formula, symmetry, functional, net magnetization [μB/atom]
In10Pb3Te3, P4/mmm, r2SCAN+rVV10, 0.00
Pt2As3P, "R-3, No. 148", DFT-r2SCAN, 0.00